| crystal | symmetry | case | theory | remark | result |
|---|---|---|---|---|---|
| cubic Hf2Zr6ON | Fm-3m | +0.5% axial strain in the [110] direction | TM | - | density of states within about 0.2 eV of the Fermi energy 0.803 states/eV per atom |
| tetragonal NpAu2Ge2 | I4/mmm | - | DFT-PBEsol | not the ground state; without LO-TO splitting | highest phonon wavenumber at q = 0 (without LO–TO splitting) 284 cm-1 |